B2GP-PLYP-D3(BJ)//ωB97X-D3(BJ) gives cleavage of the WF₄–H bond in gas-phase WHF₄ (remark: not checked against measurements) a bond dissociation energy at 0 K of 2.26 eV.

LAK ΔSCF on r2SCAN geometries predicts that an O atom (neighbours Ga at 1.81 Å (which has 4 O), Zn at 1.93 Å (4 O), In at 2.04 Å (5 O)) in reduced-density amorphous InGaZnO₄ (ρ = 5.24 g cm⁻³) (undefected host, quenched structure no. 5) (remark: not checked against measurements; a learned potential made the glass) has an O 1s chemical shift in binding energy, referenced to the average of all O sites in the defect-free film of -0.53 eV.

HSE06 gives a vacancy of La next to a vacancy of O in hexagonal La2O3 (P-3m1) (charge -2, spin 1/2, on the O site with 4 La at a mean 2.39 Å, about Cs symmetry, nucleus: La with 6 O at 2.35 to 2.66 Å, 4.02 Å from the atom with the most spin, mean of 2 alike) (remark: the isotropic part lacks core polarization) a ¹³⁹La isotropic hyperfine coupling constant of 265 MHz and an anisotropic HF constant b of ¹³⁹La (defined by A∥ = a + 2b) of 25.3 MHz.

r2SCAN+rVV10 gives Al(NMe2)3 adsorbed on fluorinated monoclinic HfO2(-111), with 18.3 F per nm² (molecular adsorption, coverage 0.76 nm⁻²) (remark: the surface is metastable, as it has a lower form; a bond of the surface opens) a net charge of the adsorbed species by Bader partitioning of 0.32 e and a vacuum level shift upon adsorption of -0.28 eV.

a collision-limit estimate on CCSD(T)//PBE0-D3(BJ) predicts that the gas-phase reaction Cr(CO)5(PH3) → Cr(CO)4(PH3) + CO (remark: not checked against measurements; the program warned about an electronic state) has an upper-limit estimate of log10(k_∞ / s⁻¹) at T = 200 °C of -0.7, an upper-limit estimate of log10(k_∞ / s⁻¹) at T = 300 °C of 2.8 and an upper-limit estimate of log10(k_∞ / s⁻¹) at T = 400 °C of 5.2.

rev-vdW-DF2 on r2SCAN+rVV10 geometries predicts that Sc single atom on pristine 1H-phase WS₂ monolayer, free-standing (remark: not checked against measurements; assumes that the spin changes freely) has a through-plane migration barrier across the sheet from the landing site of 3.99 eV.

r2SCAN+rVV10//rev-vdW-DF2 gives the reaction Nb(CH3NCH2)(N(CH3)2)4* → Nb(N(CH3)2)4* + CH3NCH2* on Si-terminated NbSi2(10-12) (remark: this method puts whole depositions too far uphill) a ΔE_rxn (species adsorbed separately) of -1.33 eV.

RPBE//rev-vdW-DF2 predicts that CO adsorbed on Pt(111) (remark: the same calculation in rev-vdW-DF2 missed its lab check) has a surface binding energy of the adsorbate, E_b (negative if bound) of -1.41 eV and a formation energy E_f with respect to gaseous CH₄, H₂O and H₂ of 1.31 eV.